* Rb3K2CuAsP [R3m, #160]: GAM effective mass of electrons 0.17 m_0
* MgZn3Ga2P2N8 [P1, #1]: r2SCAN+D3(BJ)-ATM effective mass of electrons 0.31 m_0
* In2AlGa3P6 [Cm]: DFT-r2SCAN (remark: doubtful) effective mass of electrons 0.26 m_0
* Rb2KCoH6 (rubidium potassium cobalt hydride) [Fm-3m, #225]: DFT-r2SCAN effective mass of electrons 0.82 m_0
* CuI [P-3m1], sheet, 2 layers: HISS+SOC effective mass of electrons 0.30 m_0
* CaIn2TeS3 [C2, #5]: DFT-r2SCAN effective mass of electrons 0.42 m_0
* MgSnSi2O6 [R3]: rev-vdW-DF2 (remark: doubtful) effective mass of electrons 1.53 m_0
* MgCdHgZnS4 [I-4, #82]: SOGGA effective mass of electrons 0.15 m_0